First-principles data

gaseous InH2(iPr), name: dihydrido(isopropyl)indium | ωB97M-V without VV10//ωB97X-D3(BJ) (remark: not checked against measurements) | rotationally averaged electronic polarisability in the static limit: 11.8 Å³
cubic carborundum in F-43m, no. 216, substitutional Sb on the Si site at the (111) extrinsic stacking fault, charge +1 | HSE06 on r2SCAN geometries (remark: not checked against measurements) | dopant segregation energy at the site closest to the fault plane, taken from the side of the polar fault with the lower dopant energy, negative values meaning segregation is favored: 0.166 eV | dopant segregation energy at the most favorable site near the fault, taken from the side of the polar fault with the lower dopant energy, negative values meaning segregation is favored: 0.030 eV
Si(nPr)Cl3 adsorbed on bare RuO2(110), coverage 0.85 per nm², intact | rev-vdW-DF2 (remark: the same calculation in r2SCAN+rVV10 missed its lab check; at best metastable, as a reacted form is lower in r2SCAN+rVV10) | adsorption energy, negative when adsorption is favourable: -1.37 eV
gaseous TiClI, name: chloroiodotitanium | ωB97M-V//ωB97X-D3(BJ) (remark: a ground state's spin is unsure) | E(anion, optimized) − E(anion, neutral geometry): -0.20 eV
underdense amorphous InGaZnO4 of density 5.24 g/cm³, Ga atom (bonded to 4 O at 1.80 to 1.90 Å), defect-free, quenched sample 1 | LAK on r2SCAN geometries (remark: such values missed their lab check; a learned potential made the glass; the sign means little, as η is near 1) | NQCC C_Q for Ga-71: 20.0 MHz
gas-phase reaction WFCl5 → WCl5 + F | PBE0-D3(BJ) | W-F bond length to the leaving ligand in the reactant: 1.850 Å | total WMBO to the leaving ligand: 0.77 | reciprocal of the compliance constant of the bond that breaks: 431 N/m | net Bader charge on the leaving group in the reactant: -0.59 e | unrelaxed electronic dissociation energy: 455 kJ mol⁻¹
self-trapped holes (a peroxide at charge +2) in amorphous In-Ga-Zn oxide (In:Ga:Zn = 4:1:1), on atoms within a few Å of an O site at the top of the valence band, originally bonded to Ga at 1.83 Å, Zn at 1.94 Å, Zn at 2.10 Å, In at 2.17 Å | HISS (remark: a learned potential made the glass; not checked against measurements, and a related check on crystals missed; one site in one model) | (+2/0) level's depth below the conduction band minimum: 1.78 eV | (+2/0) level relative to the valence band maximum: 1.31 eV
reaction Al(EtCp)Cl2* → Al(EtCp)Cl* + Cl* on Al/Ni-terminated NiAl(110) | harmonic transition-state theory on optB88-vdW//rev-vdW-DF2 (remark: the same calculation in rev-vdW-DF2 missed its lab check on barriers) | log10 of the forward rate constant in s⁻¹ at 200 °C: 10.2 | log10 of the forward rate constant in s⁻¹ at 300 °C: 10.7 | log10 of the forward rate constant in s⁻¹ at 400 °C: 11.0 | log10(k_rev/s⁻¹) at 300 °C, per site at unit coverages: 12.6 | log₁₀ of the surface reaction probability per collision from the gas phase at 300 °C: 0.0